First-principles data

Hg5S2Se2Te (#119) was studied in Stillinger-Weber (force field), where its shear modulus (Hill average) equals 18.29 GPa, its Young's modulus (Hill average) equals 49.31 GPa, its elastic constant C11 equals 76.96 GPa, its elastic constant C12 equals 37.41 GPa, its elastic constant C13 equals 46.07 GPa and its elastic constant C33 equals 74.38 GPa.
Al2B3N5 (#160) (under uniaxial strain of +3% in the [0001] direction, other dimensions fixed) was studied in DFT (PBEsol), where its hole mass (harmonic mean over directions) equals 0.951 m_e, its energy relative to the unstrained cell equals 15.14 meV/atom and its uniaxial stress, positive in tension equals 20.84 GPa.
TiAl2SrO6 (#123) (at the lattice parameters of SrAl2ZrO6) was studied in PBE+U, where its mean electron effective mass equals 1.00 electron masses.
RuCoPtSi6 (Imm2) was studied in LAK, where its volume equals 14.3 Å³ per atom.
Within DFT (PBE), TiAl4C4 (#164) ([1-100] axis strained uniaxially by +3%) is found to have a density of states within about 0.4 eV of the Fermi level of 0.147 states/eV per atom, an energy relative to the unstrained cell of 8.216 meV/atom and a uniaxial stress, positive in tension of 7.989 GPa.
Heusler GaPd2Li (#225) was studied in PET-MAD-S 1.6 (machine-learned potential) (remark: without LO-TO splitting), where its highest zone-center phonon frequency equals 405 cm⁻¹.
Within PET-OMAD-S (machine-learned potential), Ga5BN4Sb2 (#156) (remark: without LO-TO splitting) is found to have a highest zone-center phonon frequency of 975 cm⁻¹.
A nanosheet of antimony sulfide (Sb2S3) (+2% in-plane uniaxial strain perpendicular to the shortest lattice vector) was studied in r2SCAN meta-GGA, where its ionization potential equals 5.51 eV.
CuPt (#166) was studied in SCAN, where its calculated band gap equals 0.00 eV.
Hf2TiC3 (P-3m1) was studied in PET-OMAD-S (machine-learned potential), where its bulk modulus equals 230 GPa.
TiHfSr2O6 (#38) (+3% isotropic strain within the (100) plane) was studied in DFT (PBE), where its energy relative to the unstrained cell equals 15.26 meV/atom and its mean in-plane stress, positive in tension equals 5.488 GPa.
Within DFT (PBE), Cu2CoRu (#225) is found to have a formation energy of 0.39 eV per atom.
GaInSb2 (#156) was studied in PBE0 (remark: doubtful: the run may have ended in a false, metastable or unconverged electronic or spin state), where its calculated smallest direct gap equals 0.624 eV. In the lab, Ga0.5In0.5Sb (alloy, F-43m) shows a band gap of 0.34 eV.
Within r2SCAN meta-GGA, Nb2Hf3N5 (#166) (at a pressure of 3 GPa) is found to have a volume of 11.1 Å³ per atom.
Within DFT (PBE), Cu3VO4 (I-42m) (at 4 GPa) is found to have a volume of 11.6 Å³ per atom.
Within DFT-LDA, InAlAsSb (P3m1) (-0.75% biaxial strain in the (10-10) plane) is found to have a lowest optical phonon at the zone centre (negative if imaginary) of 41.20 cm⁻¹.